* baddeleyite-type HfO2, N_{i} defect, charge +2, spin 1/2, about C1 symmetry, nucleus: Hf with 7 O at 2.03 to 2.26 Å and 1 N at 2.93 Å, 2.93 Å from the atom with the most spin: HSE06 Voronoi spin population of the atom 0.007 electrons, s contribution to the site's PAW-sphere spin magnetisation 0.001 electrons, local p-channel spin population (PAW-sphere projection) 0.001 electrons, d-orbital spin population in the atom's PAW sphere 0.004 electrons